Calculated properties

With a mean-field microkinetic model on optB88-vdW//rev-vdW-DF2 (worse than guessing on published processes), we obtain for thermal ALD of Ru on Ru(10-15) from Ru(EtCp)2, then O2, then H2 (doses: 10 Pa for 2 s then 100 Pa for 10 s then 100 Pa for 10 s, with 5 s purges) (remark: this model missed its lab check; every site acts as a step edge in the model; the precursor already loosens a ligand as it lands; the model has no sink for the precursor's carbon, so any that stays limits growth) a minimum ALD-window substrate temperature (50–400 °C scanned) of 175 °C.